Calculations on the nearest metal to an H on metal at interstitial H (charge -1) in melt-quenched amorphous InGaZnO4 (quench rate 3 K/ps) with r2SCAN ΔSCF (remark: not checked against measurements; a learned potential made the glass; without the cell's charged background, about 0.2 eV higher per unit of positive charge; most sites include a lasting rearrangement of the glass; most sites probably have a lower form) yield a core-level In 3d binding-energy shift (relative to its element's mean in the defect-free film, mean over 7 sites where that is In) of -0.10 eV, a core-level In 3d binding-energy shift (relative to its element's mean in the defect-free film, lowest of 7 sites where that is In) of -0.35 eV, a core-level In 3d binding-energy shift (relative to its element's mean in the defect-free film, highest of 7 sites where that is In) of 0.55 eV, a core-level Zn 2p binding-energy shift (relative to its element's mean in the defect-free film, mean over 15 sites where that is Zn) of -0.05 eV, a core-level Zn 2p binding-energy shift (relative to its element's mean in the defect-free film, lowest of 15 sites where that is Zn) of -0.55 eV and a core-level Zn 2p binding-energy shift (relative to its element's mean in the defect-free film, highest of 15 sites where that is Zn) of 0.21 eV.